Simulation summary

Crystal	Case	Functional	Remark	Result
HfCp2Cl2 adsorbed on Si(100)-(2×1), with one OH and one H on each dimer, and every OH on the same side of the row	0.85 intact molecules per nm²	r2SCAN+rVV10	-	deformation energy of the surface 0.24 eV; deformation energy of the adsorbate 0.04 eV; interaction energy of the deformed adsorbate and surface -1.09 eV; nonlocal dispersion term of the adsorption energy -0.51 eV
MeSH adsorbed on bare TiN(100)	0.86 intact molecules per nm²	r2SCAN+rVV10	-	deformation energy of the surface 0.05 eV; deformation energy of the adsorbate 0.00 eV; interaction energy of the deformed adsorbate and surface -0.85 eV; nonlocal dispersion term of the adsorption energy -0.27 eV; zero-point energy change on adsorption 0.04 eV; highest harmonic wavenumber of the adsorbate 3134 cm-1
trisilylamine adsorbed on bare W(110)	coverage 0.88 per nm², intact	r2SCAN+rVV10	partly dissociated, with a bond stretched by over 18%; at best metastable, as a reacted form is lower in r2SCAN+rVV10	deformation energy of the surface 0.30 eV; deformation energy of the adsorbate 5.03 eV; interaction energy of the deformed adsorbate and surface -12.25 eV; nonlocal dispersion term of the adsorption energy -0.83 eV
TiBr₄ adsorbate on the (101) surface of α-cristobalite SiO₂ bearing 2.4 Me3SiO– and 2.4 OH groups per nm²	0.61 intact molecules per nm²	r2SCAN+rVV10	distant slab atoms move, so it may depend on the cell's size; one of several forms of this termination	deformation energy of the surface 0.42 eV; deformation energy of the adsorbate 0.56 eV; interaction energy of the deformed adsorbate and surface -1.54 eV; nonlocal dispersion term of the adsorption energy -0.75 eV; zero-point energy change on adsorption 0.02 eV; highest harmonic wavenumber of the adsorbate 377 cm-1
Ti(NMe2)4 adsorbed on amorphous Si3N4 with 4.3 NH2 and 4.3 NH per nm²	coverage 0.86 per nm², intact	r2SCAN+rVV10	partly dissociated, with a bond stretched by over 18%; one small patch, and a learned potential made the glass; the surface is metastable, as it has a lower form; a bond of the surface opens	deformation energy of the surface 2.76 eV; deformation energy of the adsorbate 1.76 eV; interaction energy of the deformed adsorbate and surface -5.77 eV; nonlocal dispersion term of the adsorption energy -0.84 eV
ClF₃ adsorbed on the hydroxylated (-111) surface of monoclinic HfO₂ carrying 2.3 terminal OH, 2.3 bridging OH and 2.3 H₂O per nm²	0.76 intact molecules per nm²	r2SCAN+rVV10	partly dissociated, with a bond stretched by over 18%	deformation energy of the surface 1.20 eV; deformation energy of the adsorbate 1.32 eV; interaction energy of the deformed adsorbate and surface -4.38 eV; nonlocal dispersion term of the adsorption energy -0.34 eV; zero-point energy change on adsorption 0.03 eV; highest harmonic wavenumber of the adsorbate 609 cm-1
SiH4 adsorbed on bare amorphous Al2O3	coverage 0.90 per nm², intact	r2SCAN+rVV10	one small patch, and a learned potential made the glass; at best metastable, as a reacted form is lower in r2SCAN+rVV10	deformation energy of the surface 0.10 eV; deformation energy of the adsorbate 0.04 eV; interaction energy of the deformed adsorbate and surface -0.54 eV; nonlocal dispersion term of the adsorption energy -0.16 eV; zero-point energy change on adsorption 0.06 eV; highest harmonic wavenumber of the adsorbate 2295 cm-1
O adatom on GaN(0001) with 3/4 of the top-layer Ga atoms capped by NH₂ and 1/4 by NH₃	surface coverage 0.95 /nm²	r2SCAN+rVV10	the slab has an unscreened polarization field	deformation energy of the surface 0.63 eV; interaction energy of the deformed adsorbate and surface -3.46 eV; nonlocal dispersion term of the adsorption energy -0.09 eV; zero-point energy change on adsorption 0.09 eV; highest harmonic wavenumber of the adsorbate 1043 cm-1